Crystal; System; Functional; Remark; Penetration of the Fermi level into the conduction band [eV]
β-Ga₂O₃:Ge (C2/m) with [Ge] = 3.2×10²¹ cm⁻³ (8.33% of the Ga sites); dopants: neutral and periodic, site neighbors: 4 O, lattice: undoped r2SCAN, site symmetry: m, SOC: off; HSE06 on r²SCAN geometries; "not checked against measurements; another form is close in energy, and other methods may prefer it; the Fermi level is uncertain"; 1.979
ZnO (P63mc) with Y on 6.25% of the Zn sites (2.6×10²¹ cm⁻³); periodic array of neutral dopants, at the undoped r2SCAN lattice, no spin-orbit coupling; TASK on r²SCAN geometries; not checked against measurements; 1.684